Simulation summary

According to r2SCAN+rVV10, the reaction P-O + HCl → P-Cl + H-O of one molecule with one P-O bond in phosphosilicate glass (PSG) with P:Si = 1:8 (Si32P4O74 model) (at one 1.57 Å bond picked as typical, with the attacked P bonded to 4 O, and the leaving O to 1 P and 1 Si at an angle of 122° to the bond, with the molecule beside it, before it reacts) (remark: the glass is a bond-switching model) has a Bader charge of the attacked P of 3.77 e, a Bader charge of the leaving O of -1.59 e, a Bader charge of the molecule's Cl of -0.35 e and a Bader charge of the transferred H of 0.34 e.
At the r2SCAN+rVV10 level, the reaction P=O + H2O → P(OH)-OH of one molecule with one P=O bond in borophosphosilicate glass with three B and two P to 14 Si (modelled as Si28B6P4O75) (at one 1.45 Å bond picked as typical, with the attacked P bonded to O at 1.45, O at 1.57, O at 1.57 and O at 1.58 Å, and the double bond's O to P at 1.45 Å, the 2nd of 2 such, with the molecule beside it, before it reacts) (remark: the glass is a bond-switching model) shows a Bader charge of the attacked P of 3.76 e, a Bader charge of the double bond's O of -1.47 e, a Bader charge of the molecule's O of -1.27 e and a Bader charge of the transferred H of 0.65 e.